HSE06 predicts that LuScIn$_{2}$N$_{4}$ (space group No. 139) (at a pressure of 8 GPa) has a calculated minimum direct band gap of 1.685 eV.